Simulation summary

[vdW-DF-cx] orthorhombic Pd₂CuSn [Pmm2, no. 25]: DOS within ~0.2 eV of E_F = 0.415 states/eV per atom
[PBEsol] tetragonal Pt₂Co₃Ni₃ [P4mm, no. 99], on the lattice of Fe2Co3Ni3: DOS within ~0.2 eV of E_F = 1.149 states/eV per atom, spin polarization near the Fermi level = -38.38 %, maximum site-projected spin moment = 1.581 Bohr magnetons